Computed values

formula & method & remark & result & measured \\
\hline
Fm-3m Rb2TeCl6(111) on P42/nmc ZrO2(101) & r2SCAN+rVV10 with HSE06 band edges & - & band offset VBM(Rb$_2$TeCl$_6$) − VBM(ZrO$_2$) 0.764 eV; band offset CBM(Rb$_2$TeCl$_6$) − CBM(ZrO$_2$) -1.85 eV & - \\
CoCr$_2$O$_4$(100) on MgO(100) & r2SCAN+rVV10 with HSE06 band edges & - & band offset VBM(CoCr$_2$O$_4$) − VBM(MgO) 0.246 eV; band offset CBM(CoCr$_2$O$_4$) − CBM(MgO) -2.59 eV & - \\
InSb(111)B on La$_4$Ti$_3$O$_{12}$(0001), coincidence cell 2 & r2SCAN+rVV10 with HSE06 band edges & - & band offset VBM(InSb) − VBM(La$_4$Ti$_3$O$_{12}$) 3.62 eV; band offset CBM(InSb) − CBM(La$_4$Ti$_3$O$_{12}$) -0.783 eV & - \\
Te(10$\bar{1}$0) on InTaO$_4$(110) & r2SCAN+rVV10 with HSE06 band edges & - & band offset VBM(Te) − VBM(InTaO$_4$) 2.93 eV; band offset CBM(Te) − CBM(InTaO$_4$) -2.02 eV & - \\
Pnnm Bi2O2S(021) on P-3m1 La2O3(01-11) & r2SCAN+rVV10 with HSE06 band edges & - & band offset VBM(Bi$_2$O$_2$S) − VBM(La$_2$O$_3$) 1.37 eV; band offset CBM(Bi$_2$O$_2$S) − CBM(La$_2$O$_3$) -2.57 eV & - \\
hexagonal CuAlO$_2$(11$\bar{2}$0) on Ta$_2$O$_5$(100) & r2SCAN+rVV10 with HSE06 band edges & - & band offset VBM(CuAlO$_2$) − VBM(Ta$_2$O$_5$) 2.80 eV; band offset CBM(CuAlO$_2$) − CBM(Ta$_2$O$_5$) 1.61 eV & - \\
FeAs$_2$(101) on orthorhombic perovskite BaTiO$_3$(010), coincidence cell 2 & r2SCAN+rVV10 with HSE06 band edges & - & band offset VBM(FeAs$_2$) − VBM(BaTiO$_3$) 2.93 eV; band offset CBM(FeAs$_2$) − CBM(BaTiO$_3$) 0.735 eV & - \\
Ge(111) on zinc-blende BN(110), coincidence cell 2 & r2SCAN+rVV10 with HSE06 band edges & - & band offset VBM(Ge) − VBM(BN) 2.85 eV; band offset CBM(Ge) − CBM(BN) -2.27 eV & - \\
ZrSe$_3$(001) on Bi$_2$GeTe$_4$(0001) & r2SCAN+rVV10 with HSE06 band edges & - & band offset VBM(ZrSe$_3$) − VBM(Bi$_2$GeTe$_4$) -0.553 eV; band offset CBM(ZrSe$_3$) − CBM(Bi$_2$GeTe$_4$) 0.0502 eV & - \\
KHoS$_2$(10$\bar{1}$4) on Ge(110) & r2SCAN+rVV10 with HSE06 band edges & 4f levels left out & band offset VBM(KHoS$_2$) − VBM(Ge) -2.16 eV; band offset CBM(KHoS$_2$) − CBM(Ge) 0.354 eV & - \\
ZnF$_2$(101) on TiO$_2$(100) (P4$_2$/mnm) & r2SCAN+rVV10 with HSE06 band edges & - & band offset VBM(ZnF$_2$) − VBM(TiO$_2$) -1.85 eV; band offset CBM(ZnF$_2$) − CBM(TiO$_2$) 0.927 eV & - \\
R-3m KPrS2(10-14) on F-43m ZnTe(100) & r2SCAN+rVV10 with HSE06 band edges & 4f levels left out & band offset VBM(KPrS$_2$) − VBM(ZnTe) -1.70 eV; band offset CBM(KPrS$_2$) − CBM(ZnTe) -0.658 eV & - \\
HfS$_2$(0001) on RuSb$_2$(010), coincidence cell 2 & r2SCAN+rVV10 with HSE06 band edges & - & band offset VBM(HfS$_2$) − VBM(RuSb$_2$) -1.12 eV; band offset CBM(HfS$_2$) − CBM(RuSb$_2$) 0.200 eV & - \\
P-4m2 InGaP2(100) [zincblende (110)] on P4mm BaTiO3(100), fit 4 & r2SCAN+rVV10 with HSE06 band edges & - & band offset VBM(InGaP$_2$) − VBM(BaTiO$_3$) 2.21 eV; band offset CBM(InGaP$_2$) − CBM(BaTiO$_3$) 0.705 eV & - \\
Fm-3m LiCl(100) on Fd-3m Bi2Sn2O7(110) & r2SCAN+rVV10 with HSE06 band edges & - & band offset VBM(LiCl) − VBM(Bi$_2$Sn$_2$O$_7$) -0.474 eV; band offset CBM(LiCl) − CBM(Bi$_2$Sn$_2$O$_7$) 3.91 eV & - \\
InGaSb$_2$(100) [zincblende (110)] on GaSb(110) & r2SCAN+rVV10 with HSE06 band edges & - & band offset VBM(InGaSb$_2$) − VBM(GaSb) 0.0979 eV; band offset CBM(InGaSb$_2$) − CBM(GaSb) -0.404 eV & - \\
CaCd$_2$P$_2$(10$\bar{1}$1) on AgAlSe$_2$(110), coincidence cell 2 & r2SCAN+rVV10 with HSE06 band edges & - & band offset VBM(CaCd$_2$P$_2$) − VBM(AgAlSe$_2$) 0.713 eV; band offset CBM(CaCd$_2$P$_2$) − CBM(AgAlSe$_2$) 0.0190 eV & - \\
CeO$_2$(110) on GeSe(001) & r2SCAN+rVV10 with HSE06 band edges & - & band offset VBM(CeO$_2$) − VBM(GeSe) -1.45 eV; band offset CBM(CeO$_2$) − CBM(GeSe) 0.695 eV & - \\
Fm-3m LiI(100) on Fm-3m LiH(100) & r2SCAN+rVV10 with HSE06 band edges & - & band offset VBM(LiI) − VBM(LiH) -0.858 eV; band offset CBM(LiI) − CBM(LiH) 0.143 eV & - \\
Pnnm InS(010) on Amm2 BaTiO3(010) & r2SCAN+rVV10 with HSE06 band edges & - & band offset VBM(InS) − VBM(BaTiO$_3$) 2.41 eV; band offset CBM(InS) − CBM(BaTiO$_3$) 0.780 eV & - \\
cubic CuI(100) on monoclinic Ga$_2$O$_3$(100) & r2SCAN+rVV10 with HSE06 band edges & - & band offset VBM(CuI) − VBM(Ga$_2$O$_3$) 3.35 eV; band offset CBM(CuI) − CBM(Ga$_2$O$_3$) 1.73 eV & the interface of CuI with Ga2O3 (β): valence band offset 0.25 eV (in size, XPS); the interface of Ga2O3 with CuI: conduction band offset 1.25 eV (in size, XPS Kraut method) \\
RbTmS$_2$(10$\bar{1}$1) on hexagonal MoTe$_2$(0001), coincidence cell 2 & r2SCAN+rVV10 with HSE06 band edges & 4f levels left out & band offset VBM(RbTmS$_2$) − VBM(MoTe$_2$) -0.440 eV; band offset CBM(RbTmS$_2$) − CBM(MoTe$_2$) 1.53 eV & - \\
P4/nmm LaOF(100) on I-42d ZnSiAs2(101) & r2SCAN+rVV10 with HSE06 band edges & - & band offset VBM(LaOF) − VBM(ZnSiAs$_2$) -2.58 eV; band offset CBM(LaOF) − CBM(ZnSiAs$_2$) 2.12 eV & - \\
Si(111) on RbAu(110) & r2SCAN+rVV10 with HSE06 band edges & - & band offset VBM(Si) − VBM(RbAu) -0.165 eV; band offset CBM(Si) − CBM(RbAu) 0.771 eV & - \\
NiPS$_3$(001) on WSe$_2$(0001) & r2SCAN+rVV10 with HSE06 band edges & - & band offset VBM(NiPS$_3$) − VBM(WSe$_2$) -1.71 eV; band offset CBM(NiPS$_3$) − CBM(WSe$_2$) -0.132 eV & - \\
TiPtGe(110) on Cu$_2$O(110) & r2SCAN+rVV10 with HSE06 band edges & - & band offset VBM(TiPtGe) − VBM(Cu$_2$O) 1.00 eV; band offset CBM(TiPtGe) − CBM(Cu$_2$O) 0.553 eV & - \\
CuInS$_2$(110) on La$_3$TaO$_7$(001) & r2SCAN+rVV10 with HSE06 band edges & - & band offset VBM(CuInS$_2$) − VBM(La$_3$TaO$_7$) 2.44 eV; band offset CBM(CuInS$_2$) − CBM(La$_3$TaO$_7$) -1.30 eV & - \\
Cu$_2$CdSiTe$_4$(001) on Si(100) & r2SCAN+rVV10 with HSE06 band edges & - & band offset VBM(Cu$_2$CdSiTe$_4$) − VBM(Si) 0.466 eV; band offset CBM(Cu$_2$CdSiTe$_4$) − CBM(Si) 0.490 eV & - \\
GaSb(111)A on SrCaSn(001) & r2SCAN+rVV10 with HSE06 band edges & - & band offset VBM(GaSb) − VBM(SrCaSn) -0.0900 eV; band offset CBM(GaSb) − CBM(SrCaSn) -0.0949 eV & - \\
F-43m AlP(110) on Fm-3m LiH(100) & r2SCAN+rVV10 with HSE06 band edges & - & band offset VBM(AlP) − VBM(LiH) 1.03 eV; band offset CBM(AlP) − CBM(LiH) -0.669 eV & - \\
R-3m Ge4As2Te7(0001) on Pnnm FeP2(010) & r2SCAN+rVV10 with HSE06 band edges & - & band offset VBM(Ge$_4$As$_2$Te$_7$) − VBM(FeP$_2$) 1.10 eV & - \\
La$_2$TiO$_5$(100) on Sr$_3$As$_4$(010), coincidence cell 2 & r2SCAN+rVV10 with HSE06 band edges & - & band offset VBM(La$_2$TiO$_5$) − VBM(Sr$_3$As$_4$) -3.07 eV; band offset CBM(La$_2$TiO$_5$) − CBM(Sr$_3$As$_4$) 0.896 eV & - \\